Simulation summary

## BiInMnZr₆ in P6̄
DFT-LDA results
density of states within about 0.4 eV of the Fermi level: 1.062 states/eV per atom

## Al2PAs in C2/m, neutral As vacancy, 32-atom cell
DFT-LDA results
density of states within about 0.4 eV of the Fermi level: 0.159 states/eV per atom

## LaIr4Zn8 in C2/m, In substituting for Zn (next to 4 Ir and 6 Zn), 1 in 16
MS0 results
density of states within about 0.4 eV of the Fermi level: 0.425 states/eV per atom

## MoIrO₅ in Amm2, Ta_Mo defect, 1 in 4
hybrid DFT (HSE06) results
remark: doubtful: the average over energy may be far from the value at the Fermi level itself, and can even change the other way
density of states within about 0.4 eV of the Fermi level: 0.197 states/eV per atom